Simulation summary

InGaAl2O6 in R3, neutral Al vacancy (site 2 of 2), 40-atom cell, from the pure elements; DFT (PBEsol); E_f 12.5 eV
hcp Al in P63/mmc, neutral H interstitial, 48-atom supercell, elemental reference states; DFT (PBEsol); E_f 0.6 eV
HfTaSe3Te in Pm, neutral Se vacancy (site 5 of 6), 24-atom cell, from the pure elements; r²SCAN+D3(BJ); E_f 3.1 eV
tetragonal PtS, neutral S vacancy defect, -0.75% biaxial (001) strain, 32-atom supercell, S-rich conditions; DFT (PBE) (remark: doubtful: it includes the strain energy of another functional's geometry); E_f 2.9 eV
Ga6PAs2Sb3 in Pm, neutral Ga vacancy (site 5 of 6), 24-atom cell, from the pure elements; PW91 (remark: doubtful: it includes the strain energy of another functional's geometry); E_f 1.3 eV
magnesium nickel phosphide (Mg2Ni3P) in R-3m, neutral P vacancy defect, 24-atom supercell, elemental reference states; DFT (PBE); E_f 2.7 eV
δ-MoN in P63mc, neutral Mo vacancy defect (site 2 of 2), supercell of 32 atoms, under molybdenum-rich conditions; revPBE (remark: doubtful: it includes the strain energy of another functional's geometry); E_f 0.5 eV
MoWGeSi3 in P4mm, neutral Si vacancy defect (next to 1 Ge, 1 Mo, 4 Si and 4 W), 24-atom supercell, elemental reference states; DFT (r2SCAN) (remark: doubtful: it includes the strain energy of another functional's geometry); E_f 2.7 eV
Sn2HfS5Se in P3m1, neutral antisite S on the Se sublattice, 36-atom supercell, elemental reference states; PBE+D3(BJ); E_f -0.4 eV
Mo3WSe5Te3 in P3m1, neutral H interstitial, 36-atom supercell, elemental reference states; DFT (LDA) (remark: doubtful: it includes the strain energy of another functional's geometry); E_f 0.6 eV
ordered Si0.5Ge2.5N4 in Pm, neutral Ge vacancy defect (site 3 of 5), 28-atom supercell, elemental reference states; MACE-MPA-0 (machine-learned potential); E_f 8.7 eV
magnesium cadmium oxide (Mg5CdO6) in C2/m, neutral antisite Cd on the Mg sublattice (site 2 of 3), 36-atom supercell, elemental reference states; LAK (remark: doubtful: it includes the strain energy of another functional's geometry); E_f 3.7 eV
ordered Ta1.5Nb0.5O5 in Pm, neutral antisite Nb on the Ta sublattice (site 3 of 3), 28-atom supercell, elemental reference states; MACE-MPA-0 (machine-learned potential); E_f 1.2 eV
tantalum tungsten molybdenum selenide (TaW2MoSe8) in Pmm2, neutral W vacancy defect (site 2 of 2), 24-atom supercell, elemental reference states; PBE+D3(BJ); E_f 4.9 eV
ordered In1.5Al0.5O3 in R3, neutral antisite Al on the In sublattice (site 1 of 3), 40-atom supercell, elemental reference states; DFT (PBE); E_f -3.0 eV
hafnium tantalum chromium nitride (HfTaCr4N6) in P3m1, neutral antisite Cr on the Ta sublattice, 48-atom supercell, elemental reference states; MACE-MPA-0 (machine-learned potential) (remark: not the ground state); E_f 0.6 eV